r²SCAN predicts that BaYGe (P4/nmm, no. 129) has a magnetic moment of 0.00 μB per atom.
r²SCAN predicts that Sc3Zr2CN4 (R-3m, no. 166) has a magnetic moment of 0.00 μB per atom.
r²SCAN gives Y6ZnS4 (Cmcm, no. 63) a magnetic moment of 0.00 μB per atom.
r²SCAN+rVV10 predicts that ZnBe3Te4 (I-42m, no. 121) has a magnetic moment of 0.00 μB per atom.
r²SCAN gives Mo2AuN (P-3m1, no. 164) a magnetic moment of 0.00 μB per atom.
r²SCAN+rVV10 gives Pd2SbTe3 (Cm) a magnetic moment of 0.00 μB per atom.
r²SCAN+rVV10 gives Hg2CdZnTe4 (I-4) a magnetic moment of 0.00 μB per atom.
r²SCAN predicts that La2RhTaO7 (Imma) has a magnetic moment of 0.00 μB per atom.
r²SCAN+rVV10 predicts that SrSnGe (P3m1, no. 156) has a magnetic moment of 0.00 μB per atom.
r²SCAN gives Lu2Hf3 (P2/m, no. 10) (remark: the magnetic order is undecided) a magnetic moment of 0.18 μB per atom.
HSE gives Ba2GeO4 (Pna21, no. 33) a magnetic moment of 0.00 μB per atom.
r²SCAN gives Pb3NdAlTi3O12 (Cm, no. 8) (remark: 4f moments left out) a magnetic moment of 0.00 μB per atom.
r²SCAN gives Sn3Ta5O15 (Cm, no. 8) a magnetic moment of 0.00 μB per atom.
r²SCAN+rVV10 predicts that ZnInAlSnN4 (P21, no. 4) has a magnetic moment of 0.00 μB per atom.
r²SCAN+rVV10 gives Sr3Hg9TeS11 (C2, no. 5) a magnetic moment of 0.00 μB per atom.
r²SCAN gives Ca8Gd15AgO32 (C2/m, no. 12) (remark: the magnetic order is undecided) a magnetic moment of 0.12 μB per atom.